Simulation summary

With mBEEF, we obtain for Cu8Ge (No. 139) (remark: doubtful: it includes the strain energy of another functional's geometry) a formation energy of 0.0 eV atom⁻¹. Calculations on Zr3O (P6322) with MACE-MPA-0 (machine-learned potential) yield a formation energy of -1.4 eV atom⁻¹. Calculations on Ga2TeSe (P2/m) with r2SCAN+D3(BJ) yield a formation energy of -0.5 eV atom⁻¹. Calculations on Cu2HgIn2S5 (No. 8) with r2SCAN+rVV10 yield a formation energy of -0.6 eV atom⁻¹. With DFT (PBEsol), we obtain for ordered In2Se0.75S0.25 (No. 8) a formation energy of -0.3 eV atom⁻¹. Calculations on a sheet of HfTiTe4 (P2/m) (1 layer) with PET-OMat-S (machine-learned potential) (remark: doubtful: it includes the strain energy of another functional's geometry) yield a formation energy of -0.8 eV atom⁻¹. With DFT (PBEsol), we obtain for K2Li2HfSe4 (No. 12) a formation energy of -1.3 eV atom⁻¹. Calculations on RbLiSe (P4/nmm) with DFT-LDA (remark: doubtful: it includes the strain energy of another functional's geometry) yield a formation energy of -1.3 eV atom⁻¹. Calculations on ordered Ca2Cu4Si0.5Ge0.5As3 (No. 121) with BEEF-vdW yield a formation energy of -0.5 eV atom⁻¹. With DFT (PBEsol), we obtain for ordered In0.125Ga0.125Al0.75Sb (No. 8) a formation energy of -0.1 eV atom⁻¹. With r2SCAN meta-GGA, we obtain for Ti2FePdSb2 (I-42d) a formation energy of -0.6 eV atom⁻¹. With r2SCAN+D3(BJ), we obtain for Ca2FeO3Br (P4/nmm) (remark: not the ground state) a formation energy of -2.6 eV atom⁻¹. With MACE-MPA-0 (machine-learned potential), we obtain for ZrCu2Sn (No. 194) a formation energy of -0.3 eV atom⁻¹. Calculations on LaY2In3 (P4/mmm) with DFT (PBEsol) yield a formation energy of -0.6 eV atom⁻¹. Calculations on Li2ThBr6 (No. 162) with r2SCAN+D3(BJ) yield a formation energy of -2.1 eV atom⁻¹. With DFT (PBEsol), we obtain for Sr6TeS4Se (No. 12) a formation energy of -2.1 eV atom⁻¹.